* YSc₅N₄ (C2/m, #12): r²SCAN density of electronic states g(E) within roughly 0.4 eV on either side of the Fermi level 0.358 states/eV per atom, ω_max(Γ) of the simulation cell 562.2 1/cm, Sc₃N₂–Y₃N₂ mixing energy (P-3m1 endmembers as reference) 35.60 meV atom⁻¹